Computed values

Compound & Case & Functional & Remark & Result \\
\hline
a-In–Ga–Zn–O with cation ratio In:Ga:Zn = 1:3:6 & O atom (bonded to 1 Ga and 3 Zn at 1.88 to 2.10 Å) (the lower in coupling of 2 such), defect-free, melt-quenched sample 8 & r²SCAN with semicore states & such values missed their lab check; a learned potential made the glass & ¹⁷O C_Q -1.89 MHz \\
amorphous In-Ga-Zn oxide (In:Ga:Zn = 10:1:1) & O atom (bonded to 3 In; 3.79 Å from the defect) at interstitial H (charge +1; as a hydroxyl; nearest metals In at 2.5 Å, In at 2.6 Å, In at 2.6 Å, In at 2.7 Å and In at 3.2 Å) & HSE06 on r²SCAN geometries & such values missed their lab check; a learned potential made the glass & ¹⁷O C_Q 5.61 MHz \\
amorphous phase of InGaZnO$_4$ (3 K/ps quench) & O atom (bonded to 1 In, 1 Ga and 1 Zn; 3.92 Å from the defect) at interstitial H (charge +1; as a hydroxyl; nearest metals Ga at 2.5 Å, In at 2.7 Å, Ga at 2.9 Å, In at 3.1 Å and Zn at 3.1 Å) & HSE06 on r²SCAN geometries & such values missed their lab check; a learned potential made the glass & ¹⁷O C_Q 5.12 MHz \\
a-GaZnO (Ga:Zn = 1:5) & O atom (bonded to 2 Ga and 1 Zn; 3.11 Å from the defect) at interstitial H (charge -1; as H on metal; nearest metals Zn at 1.6 Å, Zn at 1.7 Å, Zn at 2.5 Å, Zn at 3.0 Å and Ga at 3.0 Å) & r2SCAN meta-GGA & such values missed their lab check; a learned potential made the glass; usually not the lowest form at this charge; includes a lasting rearrangement of the glass & ¹⁷O C_Q 5.04 MHz; electric-field-gradient (EFG) asymmetry η 0.30 \\
a-In–Ga–Zn–O with cation ratio In:Ga:Zn = 1:2:1 & O atom (bonded to 1 In, 1 Ga and 1 Zn; 3.92 Å from the defect) at an O vacancy holding two H (charge 0; as two H on metals; the missing O was bonded to 2 In, 1 Ga and 1 Zn; nearest metals Zn at 2.1 Å, In at 2.2 Å, Ga at 2.3 Å, In at 2.4 Å and In at 3.3 Å) & HSE06 on r²SCAN geometries & such values missed their lab check; a learned potential made the glass & ¹⁷O C_Q 3.94 MHz \\
amorphous Ga-Zn oxide (Ga:Zn = 1:1) & O atom (bonded to 2 Ga and 2 Zn at 1.92 to 2.09 Å), defect-free, quenched sample 8 & LAK on r²SCAN geometries & such values missed their lab check; a learned potential made the glass & ¹⁷O C_Q 2.97 MHz \\
a-InGaO (In:Ga = 2:1) & O atom (bonded to 2 In and 1 Ga; 2.65 Å from the defect) at interstitial H (charge -1; as H on metal; nearest metals In at 1.9 Å, In at 1.9 Å, Ga at 2.3 Å, In at 3.2 Å and Ga at 3.3 Å) & LAK on r²SCAN geometries & such values missed their lab check; a learned potential made the glass; usually not the lowest form at this charge & ¹⁷O C_Q 3.68 MHz \\
a-In–Ga–Zn–O with cation ratio In:Ga:Zn = 2:3:1 & O atom (bonded to 2 Ga and 1 Zn; 3.53 Å from the defect) at interstitial H (charge -1; as H on metal; nearest metals Ga at 1.7 Å, Zn at 1.8 Å, Ga at 2.7 Å, Ga at 3.1 Å and In at 3.2 Å) & LAK on r²SCAN geometries & such values missed their lab check; a learned potential made the glass; usually not the lowest form at this charge & ¹⁷O C_Q 4.58 MHz \\